Calculated properties

2-atom Ta cluster on TiN(111) capped by 1 ML NH occupying the N sites of the following layer, minimum-energy geometry found, adsorbate–surface reaction allowed
functional: r2SCAN+rVV10
remark: it reacts with the surface, and a lower structure may well be missing; an idealized termination
overall charge state of the cluster from Bader charge analysis: 4.41 e
Σm_Hirshfeld over the cluster atoms (spin only): 0.0 μ_B
metal–support adhesion energy of the whole cluster, with the free cluster held in its adsorbed shape (positive if bound): 14.82 eV